First-principles data

Crystal  Symmetry  Theory  Result
WV12Ta6TiS38  P1  DFT (r2SCAN)  elastic modulus (E) 70 GPa
Nb4O11  P1  DFT (r2SCAN)  bulk modulus 129 GPa